Computed values

orthorhombic Zr3N2O3 (Cmc21), biaxially strained by -2.25% in the (001) plane by DFT-r2SCAN -> length of lattice vector a 3.878 angstrom, cell parameter along the b axis 10.51 angstrom, lattice constant c 11.00 angstrom, density ρ 5.184 g/cc, ⟨dNN⟩ 2.048 angstrom, minimum distance from N to its nearest neighbors 2.019 angstrom
chalcopyrite silver aluminum selenide (I-42d), biaxially strained by -1.5% in the (110) plane by DFT-PBE -> length of lattice vector a 6.027 angstrom, lattice constant c 10.96 angstrom, density ρ 4.888 g/cc, ⟨dNN⟩ 2.471 angstrom, minimum distance from Al to its nearest neighbors 2.410 angstrom, distance from Al to its farthest first-shell neighbor 2.419 angstrom [measured: unstrained AgAlSe2 (chalcopyrite, I-42d): a = 5.968, c = 10.77 Å (298 K), density = 5.07 g/cm³ (X-ray)]
monoclinic W2S3Se (Cm), biaxially strained by +1% in the (100) plane by PBE+D3(BJ) -> length of lattice vector a 12.35 angstrom, cell parameter along the b axis 3.219 angstrom, lattice constant c 5.570 angstrom, density ρ 8.228 g/cc, ⟨dNN⟩ 2.433 angstrom, minimum distance from S to its nearest neighbors 2.409 angstrom
monoclinic PtZrS4 (C2/m), biaxially strained by -1.5% in the (100) plane by PBE+D3(BJ) -> length of lattice vector a 12.63 angstrom, cell parameter along the b axis 3.535 angstrom, lattice constant c 5.765 angstrom, density ρ 5.824 g/cc, ⟨dNN⟩ 2.442 angstrom, minimum distance from S to its nearest neighbors 2.417 angstrom
orthorhombic Ti3HfN2 (Amm2), ε_[010] = +0.5%, uniaxial by DFT-PBEsol -> length of lattice vector a 3.062 angstrom, cell parameter along the b axis 6.985 angstrom, lattice constant c 7.203 angstrom, density ρ 7.547 g/cc, ⟨dNN⟩ 2.089 angstrom, minimum distance from N to its nearest neighbors 2.068 angstrom
ZnCu2SnO4 (P4mm) by rev-vdW-DF2 -> length of lattice vector a 3.856 angstrom, lattice constant c 7.492 angstrom, density ρ 5.592 g/cc, ⟨dNN⟩ 2.000 angstrom
rhombohedral Al2Ga3Sb5 (R3m), ε_[11-20] = +3%, uniaxial by DFT-PBE -> length of lattice vector a 4.406 angstrom, lattice constant c 53.57 angstrom, density ρ 4.734 g/cc, ⟨dNN⟩ 2.695 angstrom, minimum distance from Ga to its nearest neighbors 2.690 angstrom, distance from Ga to its farthest first-shell neighbor 2.724 angstrom
orthorhombic PdCo3 (Imm2), treated as non-magnetic by DFT-PBEsol -> length of lattice vector a 2.537 angstrom, cell parameter along the b axis 8.135 angstrom, lattice constant c 4.326 angstrom, density ρ 10.53 g/cc, ⟨dNN⟩ 2.452 angstrom
Cd3ZnTe2Se2 (Cmm2), +1% biaxial strain in the (010) plane by DFT-PBE -> length of lattice vector a 8.974 angstrom, cell parameter along the b axis 8.872 angstrom, lattice constant c 6.348 angstrom, density ρ 5.361 g/cc, ⟨dNN⟩ 2.648 angstrom, minimum distance from Se to its nearest neighbors 2.548 angstrom
monoclinic Sn2S3Se (Cm) by PBE+D3(BJ) -> length of lattice vector a 24.36 angstrom, cell parameter along the b axis 3.705 angstrom, lattice constant c 6.415 angstrom, density ρ 4.906 g/cc, ⟨dNN⟩ 2.608 angstrom
orthorhombic CrSb2 (chromium diantimonide) (Pnn2), ε_[010] = -1.2%, uniaxial by DFT-PBEsol -> length of lattice vector a 5.977 angstrom, cell parameter along the b axis 6.719 angstrom, lattice constant c 3.254 angstrom, density ρ 7.511 g/cc, ⟨dNN⟩ 2.648 angstrom, minimum distance from Cr to its nearest neighbors 2.648 angstrom [measured: unstrained CrSb2 (loellingite, Pnnm): density = 7.25 g/cm³ (80 K)]
HfMoCN (Pm), +1.5% biaxial strain in the (001) plane by DFT-PBEsol -> length of lattice vector a 5.340 angstrom, cell parameter along the b axis 5.899 angstrom, lattice constant c 5.246 angstrom, density ρ 10.51 g/cc, ⟨dNN⟩ 2.089 angstrom, minimum distance from Hf to its nearest neighbors 2.090 angstrom
trigonal ZnCdS2 (P3m1), P3m1 configuration, 25% heteroatomic pairs by DFT-PBEsol -> length of lattice vector a 3.937 angstrom, lattice constant c 13.07 angstrom, density ρ 4.578 g/cc, ⟨dNN⟩ 2.390 angstrom
orthorhombic AlIn6BN2P6 (Imm2), ε_[010] = +2.25%, uniaxial by DFT-PBE -> length of lattice vector a 7.725 angstrom, cell parameter along the b axis 7.985 angstrom, lattice constant c 10.92 angstrom, density ρ 4.636 g/cc, ⟨dNN⟩ 2.187 angstrom, minimum distance from N to its nearest neighbors 2.208 angstrom
hexagonal Mn3Ca3SiGe2 (P63/mmc) by DFT-PBE -> length of lattice vector a 4.379 angstrom, lattice constant c 23.42 angstrom
Ta2Nb4CN2 (C2), +1% uniaxial strain along [001] by DFT-r2SCAN -> length of lattice vector a 5.322 angstrom, cell parameter along the b axis 9.220 angstrom, lattice constant c 4.997 angstrom, density ρ 10.48 g/cc, ⟨dNN⟩ 2.167 angstrom, minimum distance from Nb to its nearest neighbors 2.172 angstrom
In3As2Sb (I-4m2) by DFT-PBE -> length of lattice vector a 4.495 angstrom, lattice constant c 18.89 angstrom, density ρ 5.361 g/cc, ⟨dNN⟩ 2.724 angstrom
monoclinic WHfO5 (Pm) by DFT-r2SCAN -> length of lattice vector a 6.380 angstrom, cell parameter along the b axis 3.781 angstrom, lattice constant c 7.496 angstrom, density ρ 8.129 g/cc, conventional unit cell angle β 92.03 deg, minimum distance from O to its nearest neighbors 1.757 angstrom
In2AsF (P4/nmm) by DFT-PBEsol -> length of lattice vector a 3.903 angstrom, lattice constant c 11.40 angstrom, density ρ 6.185 g/cc, ⟨dNN⟩ 2.599 angstrom
monoclinic WNbSi4 (C2/m), biaxially strained by -3% in the (001) plane by DFT-r2SCAN -> length of lattice vector a 8.353 angstrom, cell parameter along the b axis 3.143 angstrom, lattice constant c 6.606 angstrom, density ρ 8.004 g/cc, ⟨dNN⟩ 2.588 angstrom, minimum distance from Si to its nearest neighbors 2.584 angstrom
rhombohedral AlCr2VO6 (R3) by DFT-PBE (remark: not the ground state) -> length of lattice vector a 4.984 angstrom, lattice constant c 13.56 angstrom, density ρ 4.745 g/cc, ⟨dNN⟩ 1.941 angstrom
orthorhombic ZrTiCrN3 (Imm2), biaxially strained by +0.5% in the (001) plane by DFT-PBE -> length of lattice vector a 3.090 angstrom, cell parameter along the b axis 4.418 angstrom, lattice constant c 9.120 angstrom, density ρ 6.218 g/cc, ⟨dNN⟩ 2.116 angstrom, minimum distance from Cr to its nearest neighbors 2.075 angstrom
alpha-aluminum, face-centered cubic starting structure by DFT-PBE -> length of lattice vector a 4.035 angstrom, density ρ 2.728 g/cc, ⟨dNN⟩ 2.853 angstrom, smallest separation between any aluminum atom and another atom 2.853 angstrom [measured: a = 4.05 Å (fcc, 298 K, X-ray diffraction), density = 2707 kg/m³ (293 K)]
trigonal Al2FeF9 (P-3m1), biaxially strained by +2% in the (0001) plane by DFT-PBE -> length of lattice vector a 5.395 angstrom, lattice constant c 6.370 angstrom, density ρ 2.904 g/cc, ⟨dNN⟩ 1.852 angstrom, minimum distance from Fe to its nearest neighbors 1.963 angstrom, distance from Fe to its farthest first-shell neighbor 1.963 angstrom